Calculations on a thin (10-10)-oriented layer of cobalt nickel germanide (CoNiGe) (thickness: approx. 11 Å, indexing: ordered cell, substitution: Pt for outermost Co) with r2SCAN (remark: doubtful) yield a vacuum work function of 5.14 eV.